| crystal | space group | method | result | experiment |
|---|---|---|---|---|
| ZrAg2 intermetallic | I4/mmm | r2SCAN | mass per unit volume 8.99 g/cc; formation energy ΔEcp relative to the most competing phases 35 meV atom⁻¹; cohesive energy Ec 3.85 eV atom⁻¹; electronic DOS g(EF) 0.29 per eV per atom | - |
| C3 N1 Ta6 | R-3 | r2SCAN | mass per unit volume 14.91 g/cc; formation energy ΔEcp relative to the most competing phases 79 meV atom⁻¹; cohesive energy Ec 8.25 eV atom⁻¹; electronic DOS g(EF) 0.45 per eV per atom | - |
| Cu7Be6 intermetallic | R-3m | r2SCAN | mass per unit volume 6.56 g/cc; formation energy ΔEcp relative to the most competing phases 23 meV atom⁻¹; cohesive energy Ec 3.93 eV atom⁻¹; electronic DOS g(EF) 0.32 per eV per atom | - |
| TlCd4O5 | R-3m | r2SCAN | mass per unit volume 8.95 g/cc; cohesive energy Ec 3.14 eV atom⁻¹; electronic DOS g(EF) 0.268 per eV per atom | - |
| niobium beryllium carbide (NbBe2C2) | P-3m1 | PBEsol | mass per unit volume 5.28 g/cc; formation energy ΔEcp relative to the most competing phases 58 meV atom⁻¹; electronic DOS g(EF) 0.22 per eV per atom | - |
| rubidium indium phosphide (RbInP) | C2/m | r2SCAN+rVV10 | mass per unit volume 4.19 g/cc; formation energy ΔEcp relative to the most competing phases 23 meV atom⁻¹; cohesive energy Ec 2.85 eV atom⁻¹ | - |
| zinc aluminum tin arsenide (ZnAl2SnAs4) | I-42m | r2SCAN | mass per unit volume 4.65 g/cc; formation energy ΔEcp relative to the most competing phases 6 meV atom⁻¹; cohesive energy Ec 3.35 eV atom⁻¹ | - |
| Ba4 Br1 I3 K8 S1 Se11 Y4 | P21/m | r2SCAN | mass per unit volume 4.04 g/cc; formation energy ΔEcp relative to the most competing phases 60 meV atom⁻¹; cohesive energy Ec 4.12 eV atom⁻¹ | - |
| nickel aluminum oxide (Ni2AlO4) | Fd-3m | r2SCAN | mass per unit volume 5.23 g/cc; formation energy ΔEcp relative to the most competing phases 57 meV atom⁻¹; cohesive energy Ec 5.33 eV atom⁻¹; electronic DOS g(EF) 0.52 per eV per atom | - |
| As2 Si1 Zn1 | P-4m2 | r2SCAN+rVV10 | mass per unit volume 4.76 g/cc; formation energy ΔEcp relative to the most competing phases 45 meV atom⁻¹; cohesive energy Ec 3.38 eV atom⁻¹ | As2 Si1 Zn1 (chalcopyrite, I-42d): density 4.7 g/cm³ |
| hexagonal U2Mo | - | r2SCAN+rVV10 | mass per unit volume 17.77 g/cc; formation energy ΔEcp relative to the most competing phases 41 meV atom⁻¹; cohesive energy Ec 5.96 eV atom⁻¹; electronic DOS g(EF) 1.33 per eV per atom | - |
| Na2HgSiO4 | I-42m | r2SCAN | mass per unit volume 5.09 g/cc; cohesive energy Ec 4.29 eV atom⁻¹ | - |